At the HSE06 level, B substituting for Zn (site 2 of 3) in Zn3S2Se in P21 (1 in 12) (remark: doubtful: it includes the strain energy of another functional's geometry) shows a substitution energy of 4.0 eV. According to HSE06, a substitutional Hf impurity at the Sc site (14-fold site) in orthorhombic Ge1 N1 Sc3 in Cmcm, orthorhombic (1 out of 18) has a substitution energy of 0.1 eV. At the SevenNet-0 (machine-learned potential) level, a substitutional Fe impurity at the Ga site (site 5 of 5) in monoclinic Al2 Ga5 N8 Sc1 in Cm, monoclinic (1 out of 10) shows a substitution energy of 2.3 eV. At the HSE06 level, Ru substituting for Si in orthorhombic SiS2 in Ibam (1 in 16) (remark: doubtful: it includes the strain energy of another functional's geometry) shows a substitution energy of 2.7 eV. According to MS-B86bl, a substitutional B impurity at the C site in monoclinic C2 Hf4 Si1 in P2₁/m, monoclinic (1 out of 8) (remark: doubtful: it includes the strain energy of another functional's geometry) has a substitution energy of 1.0 eV. At the PET-OMat-S (machine-learned potential) level, a substitutional Ta impurity at the W site in orthorhombic Mg3 N4 W1 in Pmn2₁, orthorhombic (1 out of 4) shows a substitution energy of 0.0 eV. According to PBEsol, a substitutional As impurity at the Si site (site 2 of 3) in orthorhombic Ir3 La2 Si4 Ti1 in C222, orthorhombic (1 out of 12) has a substitution energy of 0.5 eV. According to PBEsol, a substitutional N impurity at the O site in rhombohedral Cu1 O1 S1 Sc1 in R3̄m, rhombohedral (1 out of 8) has a substitution energy of 3.7 eV. According to r2SCAN+rVV10+SOC, a substitutional Pb impurity at the Al site (8-fold site) in tetragonal Al3 Rh2 Ru1 in P4/mmm, tetragonal (1 out of 12) has a substitution energy of 3.6 eV. At the HSE06 level, a substitutional In impurity at the Sn site in triclinic Pb8 S5 Se5 Sn2 in P1̄, triclinic (1 out of 4) (remark: doubtful: it includes the strain energy of another functional's geometry) shows a substitution energy of 0.3 eV. At the r2SCAN+SOC level, a substitutional Al impurity at the In site in orthorhombic B4 In1 P5 in Imm2, orthorhombic (1 out of 5) (remark: doubtful: it includes the strain energy of another functional's geometry) shows a substitution energy of -1.6 eV. At the r2SCAN level, Si substituting for Ga in CoGaSn in F-43m (1 in 8) shows a substitution energy of 0.0 eV. At the AM05 level, a substitutional Ge impurity at the Al site in monoclinic Al1 Au2 Zn2 in P2/c, monoclinic (1 out of 6) (remark: doubtful: it includes the strain energy of another functional's geometry) shows a substitution energy of 1.0 eV. According to LDA, a substitutional Ga impurity at the Al site (next to 1 Ag, 6 Al and 5 Cu) in monoclinic Ag3 Al5 Cu2 in Cm, monoclinic (1 out of 15) (remark: doubtful: it includes the strain energy of another functional's geometry) has a substitution energy of 0.1 eV. According to r2SCAN, a substitutional Zn impurity at the Ga site (site 2 of 3) in orthorhombic Ga4 Pd1 Pt3 Y2 in C222, orthorhombic (1 out of 12) has a substitution energy of 0.4 eV. At the HSE06 level, a substitutional Bi impurity at the Sn site (5-fold site) in orthorhombic Au1 La1 Ni1 Sn2 in Cmme, orthorhombic (1 out of 12) shows a substitution energy of 0.3 eV. According to r2SCAN+D3(BJ)-ATM, a substitutional Te impurity at the Se site in tetragonal Cl5 Cs2 Nb1 Se1 in I4mm, tetragonal (1 out of 4) has a substitution energy of 0.9 eV. At the PET-MAD-S 1.6+D3(BJ) (machine-learned potential) level, Cl substituting for S in HfSSe in P-1 (1 in 12) shows a substitution energy of -0.6 eV. At the r2SCAN+D3(BJ)-ATM level, Sn substituting for As (site 3 of 3) in Al6P2As3Sb in P3m1 (1 in 9) shows a substitution energy of 2.5 eV. At the r2SCAN+SOC level, a substitutional Al impurity at the Si site (site 5 of 5) in trigonal Ge1 Si11 in P31m, trigonal (1 out of 66) (remark: doubtful) shows a substitution energy of 0.6 eV. At the r2SCAN+rVV10 level, Pt substituting for Si in orthorhombic SiSe2 in Ibam (1 in 12) (remark: doubtful: it includes the strain energy of another functional's geometry) shows a substitution energy of 2.4 eV. According to revTPSS, As substituting for O (site 1 of 4) in MgNiP2O7 in C2 (1 in 21) (remark: doubtful: it includes the strain energy of another functional's geometry) has a substitution energy of 6.7 eV. According to PET-OMat-S (machine-learned potential), a substitutional Ba impurity at the Rb site in tetragonal Br6 Rb2 Zr1 in I4/m, tetragonal (1 out of 8) has a substitution energy of -1.1 eV. At the optPBE-vdW level, Sn substituting for P in InGaPSb in P3m1 (1 in 9) shows a substitution energy of 1.2 eV. According to PBEsol, a substitutional Ag impurity at the Rh site in tetragonal Ce1 Rh2 Si2 in I4/mmm, tetragonal (1 out of 10) has a substitution energy of 2.1 eV. At the SevenNet-l3i5 (machine-learned potential) level, a substitutional Si impurity at the Sb site in trigonal Pd1 Pt1 Sb2 in P3̄m1, trigonal (1 out of 18) shows a substitution energy of -0.5 eV. According to r2SCAN, Ti substituting for Cr (next to 8 Cr) in V3Cr4 in R-3 (1 in 16) has a substitution energy of 0.3 eV. At the PBEsol level, a substitutional Sb impurity at the Ta site in monoclinic N4 Ta1 Ti2 Zr1 in P2/m, monoclinic (1 out of 4) shows a substitution energy of 5.8 eV. At the LDA level, a substitutional Ca impurity at the Sr site in rhombohedral Al1 Ga2 Pt4 Sr1 in R3̄m, rhombohedral (1 out of 4) (remark: doubtful: it includes the strain energy of another functional's geometry) shows a substitution energy of 0.0 eV. At the HSE06 level, a substitutional Sn impurity at the Ga site (site 1 of 3) in monoclinic Al3 As1 Ga3 Sb5 in Pm, monoclinic (1 out of 6) (remark: doubtful: it includes the strain energy of another functional's geometry) shows a substitution energy of 1.3 eV. At the r2SCAN-L level, a substitutional Pd impurity at the Cu site in hexagonal Al3 Cu2 La1 in P6/mmm, hexagonal (1 out of 18) (remark: doubtful: it includes the strain energy of another functional's geometry) shows a substitution energy of -1.2 eV. According to HSE06, Se substituting for C in V2AlC MAX phase in P63/mmc (1 in 8) (remark: doubtful: it includes the strain energy of another functional's geometry) has a substitution energy of 4.5 eV.